Simulation summary

With r²SCAN, we obtain for the (100) surface of Mg6Ir (space group Cmcm) a γ_surf of 0.85 J m⁻².
With r²SCAN, we obtain for AlCZr3 (space group P4/mbm, #127) a net spin moment of 0.00 μB/atom.
With Boltzmann equation in PET-MAD, on a structure that the potential relaxed and DFT didn't, we obtain for Ga6La4O15 (space group Ima2, #46) (temperature: 300) an average κL at 300 K (MLIP, BTE) of 1.19 W/(m K), a lattice thermal conductivity (LTC) along the highest-LTC direction, MLFF-based BTE, 300 K of 1.42 W/(m K), a smallest eigenvalue of κ_lat (ML potential, phonon BTE, T = 300 K) of 0.99 W/(m K), a max/min LTC anisotropy at 300 K (MLIP-BTE) of 1.43, an average isotopically pure lattice thermal conductivity at 300 K (BTE, machine-learning potential) of 1.19 W/(m K) and a mean relative phonon linewidth at 300 K (BTE, machine-learning potential) of 4.55 %.
With r²SCAN, we obtain for SrCuBi (space group P63/mmc) a ρ of 7.19 g/cc, an energy above the lowest-energy combination of other phases of 33 meV per atom, a cohesive energy of 3.30 eV per atom and a D(EF) of 0.01 per eV per atom.
Calculations on CoPdSn4 (201) (space group P4/mmm, #123) with r²SCAN yield a γ_surf of 0.75 J m⁻².
With r²SCAN, we obtain for ScSn3 (space group Pm-3m) a median-to-maximum ratio of the plasma frequencies along the three principal axes of 1, a planar-surface αs of 25 %, a luminous transmittance in daylight (10 nm film) of 14 %, a localised surface plasmon Q factor (−ε1/ε2) for 633 nm light of 0.53, a reflectance R at λ = 633 nm of 70 % and a polarization contrast in reflectance at 633 nm of 0 points.
With r²SCAN+rVV10, we obtain for struvite-type TlMgAsO4·6H2O a ρ of 3.30 g/cc, an energy above the lowest-energy combination of other phases of -1 meV per atom and a cohesive energy of 3.85 eV per atom.
With r²SCAN, we obtain for BGe3Ta5 (10-10) (space group P6_3/mcm, #193) a γ_surf of 1.98 J m⁻².
Calculations on AlB6O18Sr6Y (space group R-3, #148) with r²SCAN yield a r2SCAN-BTE κl ∥ a at 300 K of 2.30 W/(m K), a BTE-calculated b-direction phonon thermal conductivity κph at 300 K in r2SCAN of 2.30 W/(m K), a c-axis phonon thermal conductivity κph at T = 300 K (Boltzmann transport equation, r²SCAN meta-GGA) of 2.57 W/(m K), a phonon MFP at 50% of cumulative κL at 300 K from the Boltzmann transport equation with r2SCAN of 24.4 nm, a directionally averaged lattice thermal conductivity κl at 300 K for a monoisotopic composition (Peierls–Boltzmann equation, r2SCAN) of 2.41 W/(m K) and a τ_4ph⁻¹/τ_tot⁻¹ for heat-carrying modes (r2SCAN-BTE, T = 300 K) of 8.8 %.
With strained cells' stresses (r²SCAN), we obtain for zircon-type thorium germanate a longitudinal elastic stiffness given to AMSET of 243 GPa.
Calculations on the (112) surface of Zn5In2Te8 (space group I-4m2) with r²SCAN+rVV10 yield a γ_surf of 0.41 J m⁻².
Calculations on Cd2OTe (space group I-42d) with r²SCAN yield a ρ of 6.43 g/cc, an energy above the lowest-energy combination of other phases of 125 meV per atom and a cohesive energy of 2.60 eV per atom.